Computed values

Task: estimate the DFT (r2SCAN) result for the ruthenium cobalt nickel silicide Ru2CoNiSi8 in R3m.
Answer: electronic DOS in a window of about ±0.4 eV centered on the Fermi energy 0.333 states/eV per atom

Task: estimate the DFT (PBE) result for a sheet of Ga2SeS (+2% biaxial strain in its plane).
Answer: electron effective mass 0.18 m0

Q: What does DFT (PBE) give for W7Mo in P-4m2 (+1.6% uniaxial strain along [001])?
A: The volume per atom is 16.5 Å^3/atom.

Task: estimate the optB88-vdW result for B2 ZrPd.
Answer: electronic DOS in a window of about ±0.2 eV centered on the Fermi energy 1.219 states/eV per atom and mean Fermi velocity ⟨vF⟩ 4.720 10⁵ m/s

Q: What does DFT (PBE) give for LiLaGeP2 in Pmmm (lattice fixed to that of LiLaSnP2)?
A: The electronic DOS in a window of about ±0.2 eV centered on the Fermi energy is 0.325 states/eV per atom.

Q: What does DFT (PBE) give for RbBa4Sb3O in I4/mcm (-1% biaxial strain in the (001) plane)?
A: The volume per atom is 37.4 Å^3/atom.

Q: What does HSE06@PBE give for Sn3GeSi2N8 in C2 (ε = +1.6% along [010], all other strain components zero)?
A: The computed lowest direct bandgap is 2.128 eV.

Q: What does SCAN give for tantalum disilicide (TaSi2) in Fddd?
A: The total DOS at the Fermi energy is 0.282 states/eV per atom.

Q: What does DFT (PBE) give for GeSc2Se2Te2 in I-4m2 (uniaxial [100] strain of +1.5%)?
A: The computed VBM–CBM gap is 0.20 eV.

Q: What does PW91 give for the rubidium palladium silver fluoride Rb2PdAgF6 in I4/mmm (uniaxial [001] strain of -2%)?
A: The electronic DOS in a window of about ±0.2 eV centered on the Fermi energy is 0.397 states/eV per atom, the elastic strain energy is 1.417 meV/atom and the applied uniaxial stress (σ > 0 for tension) is -1.363 GPa.

Q: What does GFN1-xTB (tight binding) give for the indium gallium arsenide InGa5As6 in P3m1?
A: The wavenumber of the lowest-lying optical phonon at the Brillouin zone centre (negative if imaginary) is 23.41 cm-1.

Task: estimate the DFT (PBEsol) result for Cd2STe in R3m (+2% uniaxial strain along [1-100]).
Answer: lattice constant a 4.409 Å, unit-cell edge length c 42.60 Å, crystal density 5.421 g/cm3, average nearest-neighbor distance ⟨dNN⟩ 2.624 Å, minimum first-shell coordination distance d_min of Cd 2.518 Å and longest Cd–neighbour distance in the first coordination sphere 2.811 Å

Task: estimate the DFT (r2SCAN) result for gallium monoselenide (GaSe) in I4/mcm (uniaxial [110] strain of -2.4%).
Answer: average transverse strain 0.519 %

Task: estimate the PET-OMAD-S (machine-learned potential) result for GeSi2 in Imm2 (under 1 GPa).
Answer: wavenumber of the lowest-lying optical phonon at the Brillouin zone centre (negative if imaginary) 94.82 cm-1

Task: estimate the MACE-MPA-0 (machine-learned potential) result for the indium aluminum sulfide InAlS3 in R32.
Answer: c44 24.95 GPa, Poisson's ratio (Voigt–Reuss–Hill average) 0.339, polycrystalline P-wave velocity 5.573 km/s, S-wave velocity of the polycrystalline material 2.750 km/s and Debye characteristic temperature from elastic data 338.4 K

Task: estimate the DFT (LDA) result for ordered Hf0.5Zr0.5S2 in P4/nbm (remark: doubtful).
Answer: reciprocal of the direction-averaged inverse hole effective mass 0.235 m0

Task: estimate the MACE-MPA-0 (machine-learned potential) result for ordered Sn0.375Si0.625 in P-43m (uniaxial [111] strain of -2.4%).
Answer: wavenumber of the lowest-lying optical phonon at the Brillouin zone centre (negative if imaginary) 78.04 cm-1

Task: estimate the PET-OMat-S (machine-learned potential) result for FeCoB in Amm2.
Answer: wavenumber of the lowest-lying optical phonon at the Brillouin zone centre (negative if imaginary) 154.5 cm-1

Task: estimate the DFT (PBE) result for MgSnZn2O4 in P3m1.
Answer: volume per atom 13.9 Å^3/atom

Q: What does DFT (r2SCAN) give for CsCl-type LiMg (under 6 GPa)?
A: The electronic DOS in a window of about ±0.2 eV centered on the Fermi energy is 0.362 states/eV per atom and the mean Fermi velocity ⟨vF⟩ is 10.04 10⁵ m/s.

Task: estimate the SevenNet-l3i5 (machine-learned potential) result for intermetallic AuAg2Sn in Ama2.
Answer: Voigt–Reuss–Hill shear modulus 6.22 GPa, Young's modulus E in the Hill approximation 18.13 GPa, Poisson's ratio (Voigt–Reuss–Hill average) 0.456, polycrystalline P-wave velocity 2.627 km/s, S-wave velocity of the polycrystalline material 0.744 km/s and Debye characteristic temperature from elastic data 93.66 K

Q: What does DFT (PBEsol) give for Fe6SnGe2Si3 in P3m1 (+3.6% uniaxial strain along [0001])?
A: The volume per atom is 13.8 Å^3/atom.

Q: What does SevenNet-0 (machine-learned potential) give for PbSi5C3Ge3 in P3m1 (remark: doubtful: it relaxed to a cell whose proportions differ from the given one's by over 8%)?
A: The volume per atom is 16.8 Å^3/atom.

Q: What does PET-MAD-S 1.6 (machine-learned potential) give for the mercury aluminum gallium selenide HgAlGaSe4 in I-4?
A: The wavenumber of the lowest-lying optical phonon at the Brillouin zone centre (negative if imaginary) is 47.48 cm-1.

Task: estimate the revTPSS result for TiSi2-type titanium digermanide (-0.75% isotropic strain within the (001) plane).
Answer: electronic DOS in a window of about ±0.2 eV centered on the Fermi energy 0.362 states/eV per atom

Task: estimate the DFT (LDA) result for InGaSeTe in R3m.
Answer: ΔHf -0.41 eV atom⁻¹

Q: What does DFT (PBE) give for Sc4GaB2N7 in Cm?
A: The mean distance d_avg of the 3 nearest atoms from the Ga site is 1.879 Å.

Task: estimate the DFT (PBEsol) result for the yttrium lutetium scandium oxide Y2LuScO6 in P-6m2.
Answer: Debye characteristic temperature from elastic data 470.5 K

Task: estimate the SevenNet-l3i5 (machine-learned potential) result for ScInAl2O6 in R3 (remark: without LO-TO splitting).
Answer: top zone-centre optical mode 671 cm-1

Task: estimate the AM05 result for BaAg2O2 in P-3m1.
Answer: ΔHf -0.89 eV atom⁻¹

Task: estimate the DFT (PBEsol) result for the yttrium indium gallium oxide Y2InGaO6 in R3.
Answer: ΔHf -2.66 eV atom⁻¹

Q: What does PET-OMAD-S (machine-learned potential) give for PbMgSSe in P-6m2 (remark: doubtful: it includes the strain energy of another functional's geometry)?
A: The ΔHf is -0.67 eV atom⁻¹.